Computed values

r2SCAN+rVV10 predicts that Pb2SrO2Te (space group P21/m) has an electron density-of-states effective mass of 2.4 m_0, a 300 K effective density of conduction-band states NC of 9.4e+19 cm⁻³, an energy separation to the next conduction band of 0.30 eV, an effective mass of holes of 0.74 m_0, a hole DOS mass mdh of 2.0 m_0 and an effective density of states for holes at T = 300 K of 7.2e+19 cm⁻³.
r2SCAN gives Rh9Sc2Y (space group R-3m) an abs. cross section per particle volume (small sphere in water, 400–700 nm) of 11 μm²/μm³ and an abs. cross section per particle volume (small sphere in water, 700–1350 nm) of 3.0 μm²/μm³.
r2SCAN predicts that USc2Ra3O9 (space group P-3m1) has an energy offset between the first and second valence bands of 0.01 eV.
r2SCAN gives Al5Ag5Mg2 (space group Pmmm) a distance between nearest aluminum atoms of 2.63 Å, a nearest-neighbour bond length d(Ag–Al) of 2.64 Å and a nearest-neighbour bond length d(Mg–Ag) of 2.93 Å.
r2SCAN predicts that InRu5Si4 (space group P4/mmm) has a Ru 4d PDOS per atom integrated over occupied states of 7.6, an occupied Ru 4d band center relative to the Fermi level of -2.91 eV, an In 5s PDOS per atom integrated over occupied states of 0.9, an occupied In 5s band center relative to the Fermi level of -7.08 eV, an In 5p PDOS per atom integrated over occupied states of 2.1 and an occupied In 5p band center relative to the Fermi level of -4.21 eV.
r2SCAN predicts that AlGa2Co (space group Cmcm) has a magnetization M of 0.00 μB/atom.
r2SCAN gives Y3PdIn3Ge2 (space group P-62m) an abs. cross section per particle volume (small sphere in water, 400–700 nm) of 12 μm²/μm³ and an abs. cross section per particle volume (small sphere in water, 700–1350 nm) of 4.6 μm²/μm³.
r2SCAN gives Mg2Rh2AgZn5 (space group P4/mbm) a λ at the reflectance dip of 440 nm and a reflectance at the local minimum of the reflection spectrum of 46 %.
r2SCAN+U predicts that PdCoO4 (space group P21/c) has a nearest-neighbour bond length d(Co–O) of 1.86 Å and a nearest-neighbour bond length d(Pd–O) of 1.95 Å.
r2SCAN+rVV10 gives Bi2In (space group P6/mmm) a density of states at the Fermi level with spin-orbit coupling of 0.53 per eV per atom.
r2SCAN predicts that TmScO2Se (space group P21/m) has an energy offset between the first and second valence bands of 0.29 eV.
r2SCAN predicts that Pd3Mg4As (space group R-3m) has a bulk modulus B0 of 85 GPa.